DFT results

Q: What does scalar-relativistic Hartree-Fock give for an isolated pair of neutral Br and Pb atoms (lowest electronic state found, head-on collision, by centre-of-mass energy) (remark: not checked against measurements)?
A: The apsis of the collision at 300 eV is 0.967 Å, the apsis of the collision at 1000 eV is 0.716 Å and the apsis of the collision at 3000 eV is 0.520 Å.

Q: What does scalar-relativistic CCSD(T) give for a free pair of neutral scandium and strontium atoms (lowest-energy electronic solution found, head-on encounter, energy as ECM) (remark: not checked against measurements; less sure, as one determinant describes the pair poorly)?
A: The apsis of the collision at 1 eV is 2.670 Å and the apsis of the collision at 3 eV is 2.195 Å.

Task: estimate the scalar-relativistic CCSD(T) result for a free pair of neutral zirconium and tantalum atoms (lowest-energy electronic solution found, head-on encounter, energy as ECM) (remark: not checked against measurements; lacks spin-orbit coupling, which matters here).
Answer: apsis of the collision at 1 eV 1.770 Å, apsis of the collision at 3 eV 1.708 Å, apsis of the collision at 10 eV 1.580 Å, apsis of the collision at 30 eV 1.400 Å and apsis of the collision at 100 eV 1.161 Å

Q: What does scalar-relativistic CCSD(T) give for an isolated pair of neutral Ni and Tc atoms (lowest electronic state found, head-on collision, by centre-of-mass energy) (remark: not checked against measurements)?
A: The apsis of the collision at 1000 eV is 0.603 Å and the apsis of the collision at 3000 eV is 0.4268 Å.

Q: What does scalar-relativistic LDA give for an isolated pair of neutral Ga and Rh atoms (lowest electronic state found, head-on collision, by centre-of-mass energy) (remark: not checked against measurements)?
A: The apsis of the collision at 1000 eV is 0.616 Å and the apsis of the collision at 3000 eV is 0.446 Å.

Q: What does scalar-relativistic MP2 give for a free pair of neutral neon and silicon atoms (lowest-energy electronic solution found, head-on encounter, energy as ECM) (remark: not checked against measurements)?
A: The apsis of the collision at 1000 eV is 0.3416 Å and the apsis of the collision at 3000 eV is 0.2087 Å.

Q: What does scalar-relativistic ωB97M-V give for a free pair of neutral hydrogen and yttrium atoms (lowest-energy electronic solution found, head-on encounter, energy as ECM) (remark: not checked against measurements)?
A: The apsis of the collision at 1 eV is 1.268 Å, the apsis of the collision at 3 eV is 1.173 Å, the apsis of the collision at 10 eV is 0.979 Å, the apsis of the collision at 30 eV is 0.754 Å, the apsis of the collision at 100 eV is 0.518 Å and the apsis of the collision at 300 eV is 0.3258 Å.

Task: estimate the scalar-relativistic PBE0 result for an isolated pair of neutral P and Ca atoms (lowest electronic state found, head-on collision, by centre-of-mass energy) (remark: not checked against measurements).
Answer: apsis of the collision at 1000 eV 0.4408 Å and apsis of the collision at 3000 eV 0.2824 Å

Task: estimate the scalar-relativistic r²SCAN result for a free pair of neutral fluorine and hafnium atoms (lowest-energy electronic solution found, head-on encounter, energy as ECM) (remark: not checked against measurements).
Answer: apsis of the collision at 300 eV 0.689 Å, apsis of the collision at 1000 eV 0.4901 Å and apsis of the collision at 3000 eV 0.3353 Å

Task: estimate the scalar-relativistic r²SCAN result for a free pair of neutral silicon and potassium atoms (lowest-energy electronic solution found, head-on encounter, energy as ECM) (remark: not checked against measurements).
Answer: apsis of the collision at 1 eV 2.101 Å, apsis of the collision at 3 eV 1.876 Å, apsis of the collision at 10 eV 1.530 Å, apsis of the collision at 30 eV 1.244 Å, apsis of the collision at 100 eV 0.951 Å and apsis of the collision at 300 eV 0.660 Å

Q: What does scalar-relativistic CCSD(T) give for an isolated pair of neutral S and Zn atoms (lowest electronic state found, head-on collision, by centre-of-mass energy) (remark: not checked against measurements)?
A: The apsis of the collision at 1000 eV is 0.4881 Å and the apsis of the collision at 3000 eV is 0.3251 Å.

Q: What does scalar-relativistic MP2 give for a free pair of neutral palladium and mercury atoms (lowest-energy electronic solution found, head-on encounter, energy as ECM) (remark: not checked against measurements)?
A: The apsis of the collision at 1 eV is 2.084 Å, the apsis of the collision at 3 eV is 1.961 Å, the apsis of the collision at 10 eV is 1.761 Å, the apsis of the collision at 30 eV is 1.533 Å, the apsis of the collision at 100 eV is 1.257 Å and the apsis of the collision at 300 eV is 0.999 Å.

Task: estimate the scalar-relativistic MP2 result for an isolated pair of neutral O and Pt atoms (lowest electronic state found, head-on collision, by centre-of-mass energy) (remark: not checked against measurements).
Answer: apsis of the collision at 300 eV 0.688 Å, apsis of the collision at 1000 eV 0.4898 Å and apsis of the collision at 3000 eV 0.3316 Å

Q: What does scalar-relativistic ωB97M-V give for an isolated pair of neutral Hf atoms (lowest electronic state found, head-on collision, by centre-of-mass energy) (remark: not checked against measurements)?
A: The apsis of the collision at 300 eV is 0.969 Å, the apsis of the collision at 1000 eV is 0.748 Å and the apsis of the collision at 3000 eV is 0.571 Å.

Q: What does scalar-relativistic r²SCAN give for an isolated pair of neutral Al and Hf atoms (lowest electronic state found, head-on collision, by centre-of-mass energy) (remark: not checked against measurements; lacks spin-orbit coupling, which matters here)?
A: The apsis of the collision at 1 eV is 1.982 Å, the apsis of the collision at 3 eV is 1.827 Å, the apsis of the collision at 10 eV is 1.576 Å, the apsis of the collision at 30 eV is 1.314 Å and the apsis of the collision at 100 eV is 1.030 Å.

Task: estimate the scalar-relativistic Hartree-Fock result for a free pair of neutral magnesium and bromine atoms (lowest-energy electronic solution found, head-on encounter, energy as ECM) (remark: not checked against measurements).
Answer: apsis of the collision at 3000 eV 0.3123 Å

Task: estimate the scalar-relativistic MP2 result for an isolated pair of neutral Co and Cu atoms (lowest electronic state found, head-on collision, by centre-of-mass energy) (remark: not checked against measurements).
Answer: apsis of the collision at 1 eV 1.713 Å, apsis of the collision at 3 eV 1.611 Å, apsis of the collision at 30 eV 1.189 Å, apsis of the collision at 1000 eV 0.528 Å and apsis of the collision at 3000 eV 0.3773 Å

Task: estimate the scalar-relativistic MP2 result for a free pair of neutral neon and strontium atoms (lowest-energy electronic solution found, head-on encounter, energy as ECM) (remark: not checked against measurements).
Answer: apsis of the collision at 1000 eV 0.4612 Å and apsis of the collision at 3000 eV 0.301 Å

Task: estimate the scalar-relativistic ωB97M-V result for a free pair of neutral phosphorus and niobium atoms (lowest-energy electronic solution found, head-on encounter, energy as ECM) (remark: not checked against measurements).
Answer: apsis of the collision at 1000 eV 0.527 Å and apsis of the collision at 3000 eV 0.3549 Å

Q: What does scalar-relativistic CCSD(T) give for a free pair of neutral fluorine and scandium atoms (lowest-energy electronic solution found, head-on encounter, energy as ECM) (remark: not checked against measurements)?
A: The apsis of the collision at 1000 eV is 0.3763 Å and the apsis of the collision at 3000 eV is 0.2308 Å.

Task: estimate the scalar-relativistic LDA result for a single gas-phase pair of neutral Ge atoms (lowest-energy electronic solution found, head-on encounter, energy as ECM) (remark: not checked against measurements).
Answer: apsis of the collision at 1000 eV 0.580 Å and apsis of the collision at 3000 eV 0.4043 Å

Task: estimate the scalar-relativistic PBE0 result for a free pair of neutral mercury and bismuth atoms (lowest-energy electronic solution found, head-on encounter, energy as ECM) (remark: not checked against measurements; lacks spin-orbit coupling, which matters here).
Answer: apsis of the collision at 1 eV 2.434 Å, apsis of the collision at 3 eV 2.165 Å, apsis of the collision at 10 eV 1.885 Å, apsis of the collision at 30 eV 1.624 Å and apsis of the collision at 100 eV 1.339 Å

Q: What does scalar-relativistic ωB97M-V give for a free pair of neutral vanadium and germanium atoms (lowest-energy electronic solution found, head-on encounter, energy as ECM) (remark: not checked against measurements)?
A: The apsis of the collision at 1 eV is 1.816 Å, the apsis of the collision at 3 eV is 1.696 Å, the apsis of the collision at 10 eV is 1.496 Å, the apsis of the collision at 30 eV is 1.265 Å, the apsis of the collision at 100 eV is 1.002 Å and the apsis of the collision at 300 eV is 0.760 Å.

Q: What does scalar-relativistic Hartree-Fock give for an isolated pair of neutral In and I atoms (lowest electronic state found, head-on collision, by centre-of-mass energy) (remark: not checked against measurements)?
A: The apsis of the collision at 1000 eV is 0.738 Å and the apsis of the collision at 3000 eV is 0.531 Å.

Task: estimate the scalar-relativistic LDA result for an isolated pair of neutral Rb and Sr atoms (lowest electronic state found, head-on collision, by centre-of-mass energy) (remark: not checked against measurements).
Answer: apsis of the collision at 1000 eV 0.632 Å and apsis of the collision at 3000 eV 0.4505 Å

Task: estimate the scalar-relativistic LDA result for a free pair of neutral palladium and lanthanum atoms (lowest-energy electronic solution found, head-on encounter, energy as ECM) (remark: not checked against measurements).
Answer: apsis of the collision at 1000 eV 0.720 Å and apsis of the collision at 3000 eV 0.523 Å

Task: estimate the scalar-relativistic r²SCAN result for a free pair of neutral selenium and tellurium atoms (lowest-energy electronic solution found, head-on encounter, energy as ECM) (remark: not checked against measurements).
Answer: apsis of the collision at 1 eV 1.879 Å, apsis of the collision at 3 eV 1.814 Å, apsis of the collision at 10 eV 1.666 Å, apsis of the collision at 30 eV 1.457 Å, apsis of the collision at 100 eV 1.172 Å and apsis of the collision at 300 eV 0.918 Å

Q: What does scalar-relativistic CCSD(T) give for a free pair of neutral neon and chlorine atoms (lowest-energy electronic solution found, head-on encounter, energy as ECM) (remark: not checked against measurements; less sure, as one determinant describes the pair poorly)?
A: The apsis of the collision at 1000 eV is 0.3672 Å.

Q: What does scalar-relativistic Hartree-Fock give for a free pair of neutral helium and chlorine atoms (lowest-energy electronic solution found, head-on encounter, energy as ECM) (remark: not checked against measurements)?
A: The apsis of the collision at 1 eV is 1.790 Å, the apsis of the collision at 3 eV is 1.459 Å, the apsis of the collision at 10 eV is 1.077 Å, the apsis of the collision at 30 eV is 0.766 Å, the apsis of the collision at 100 eV is 0.533 Å and the apsis of the collision at 300 eV is 0.3505 Å.

Q: What does scalar-relativistic ωB97M-V give for a free pair of neutral sulfur and manganese atoms (lowest-energy electronic solution found, head-on encounter, energy as ECM) (remark: not checked against measurements)?
A: The apsis of the collision at 1 eV is 1.610 Å, the apsis of the collision at 3 eV is 1.536 Å, the apsis of the collision at 10 eV is 1.375 Å, the apsis of the collision at 30 eV is 1.159 Å, the apsis of the collision at 100 eV is 0.898 Å and the apsis of the collision at 300 eV is 0.690 Å.

Task: estimate the scalar-relativistic Hartree-Fock result for an isolated pair of neutral Ba and Lu atoms (lowest electronic state found, head-on collision, by centre-of-mass energy) (remark: not checked against measurements).
Answer: apsis of the collision at 1 eV 2.648 Å, apsis of the collision at 3 eV 2.373 Å, apsis of the collision at 10 eV 1.985 Å, apsis of the collision at 30 eV 1.642 Å, apsis of the collision at 100 eV 1.291 Å and apsis of the collision at 300 eV 1.010 Å

Q: What does scalar-relativistic Hartree-Fock give for a free pair of neutral calcium and vanadium atoms (lowest-energy electronic solution found, head-on encounter, energy as ECM) (remark: not checked against measurements)?
A: The apsis of the collision at 3 eV is 2.137 Å, the apsis of the collision at 10 eV is 1.603 Å, the apsis of the collision at 30 eV is 1.269 Å, the apsis of the collision at 100 eV is 0.950 Å, the apsis of the collision at 300 eV is 0.709 Å and the apsis of the collision at 1000 eV is 0.4864 Å.